Computed values

According to DFT (r2SCAN), TaNbMoRh [P4mm] has a g(E_F) of 0.74 per eV per atom.
According to DFT (r2SCAN), Pu2RuAg [P4/mmm, no. 123] has a DOS at E_F with SOC of 1.23 per eV per atom.
At the r2SCAN+rVV10 level, Ta2PtTe7 [C2/m, no. 12] shows a number of electrons in occupied 5p states per Te atom of 4.2 and a normalized first moment of the occupied Te 5p projected density of states about E_F of -3.39 eV.
At the DFT (r2SCAN) level, V4Zn5 [I4/mmm] shows a number of electrons in occupied 3d states per V atom of 4.1, a normalized first moment of the occupied V 3d projected density of states about E_F of -1.45 eV, a number of electrons in occupied 3d states per Zn atom of 10 and a normalized first moment of the occupied Zn 3d projected density of states about E_F of -7.40 eV.
According to DFT (r2SCAN), ScFeCoP2 [I-4m2] has a V_zz(Co) of -1.60 ×10²¹ V/m², an asymmetry parameter of the electric field gradient at Co of 0.00, a magnitude of C_Q(Co) of 16.3 MHz, a frequency of the uppermost Co NQR line of 3.49 MHz, a V_zz(P) of 4.25 ×10²¹ V/m² and an asymmetry parameter of the electric field gradient at P of 0.29.
At the DFT (r2SCAN) level, CaMgPd [P-62m] shows a V_zz(Ca) of -0.90 ×10²¹ V/m², an asymmetry parameter of the electric field gradient at Ca of 0.02, a magnitude of C_Q(Ca) of 0.887 MHz, a frequency of the uppermost Ca NQR line of 0.190 MHz, a V_zz(Mg) of -0.63 ×10²¹ V/m² and an asymmetry parameter of the electric field gradient at Mg of 0.74.
According to DFT (r2SCAN), LaPt2CuGa2 [Cmmm, no. 65] has a number of electrons in occupied 5d states per La atom of 2.1, a normalized first moment of the occupied La 5d projected density of states about E_F of -2.94 eV, a number of electrons in occupied 4f states per La atom of 0.2, a normalized first moment of the occupied La 4f projected density of states about E_F of -2.36 eV, a number of electrons in occupied 5d states per Pt atom of 8.9 and a normalized first moment of the occupied Pt 5d projected density of states about E_F of -3.77 eV.
At the DFT (r2SCAN) level, WSi [P4/nmm, no. 129] shows an average volume per atom of 14.0 Å^3/atom.
At the r2SCAN+rVV10 level, Cs7Fe4S8 [Cc] shows a K/μ of 2.67, a longitudinal sound velocity of 2.89 km/s, a v_t of 1.45 km/s, a mean sound velocity v_m of 1.62 km/s, a Debye temperature (Θ_D) of 154 K and a minimal lattice thermal conductivity (k_min) of 0.33 W/m-K.
At the DFT (r2SCAN) level, ScPtZn2 [Pmmn, no. 59] (remark: metallic, and in good metals electrons carry most of the heat) shows a K/μ of 2.56, a longitudinal sound velocity of 4.32 km/s, a v_t of 2.19 km/s, a mean sound velocity v_m of 2.46 km/s, a Debye temperature (Θ_D) of 293 K and a minimal lattice thermal conductivity (k_min) of 0.78 W/m-K.
At the r2SCAN + spin-orbit coupling level, Co2ZnGa5 [P42/m, no. 84] shows an orbital moment per Co atom (M ∥ c) of 0.016 μB and a m_orb(Co) for M ∥ a of 0.019 μB.
According to DFT (r2SCAN), Ag5Zn [R-3c, no. 167] has a real permittivity ε′ at 633 nm of -22 and an ε_2 at 633 nm of 4.8.